hydroxylated α-cristobalite SiO2(101) with 4.9 single silanols per nm², reaction O-HfI3* + H2O + H2O → O-HfI2(OH)* + HI + H2O (co-reactant's ligand exchange; following O-H* + HfI4 → O-HfI3* + HI; the grafted Hf is bonded to one O and one OH of the surface), 1.63 nm² cell / r2SCAN+rVV10 (remark: the saddle covers only part of the step; the saddle may be that of another motion) / νi(TS), lower bound 29 cm^-1